DFT results

1. Ba2GaNbO6 (barium gallium niobium oxide) (space group Fm-3m, cubic): DFT-HSE06 lattice constant a 8.043 Å, density 6.808 g/cm³, mean distance to the nearest neighbour 2.165 Å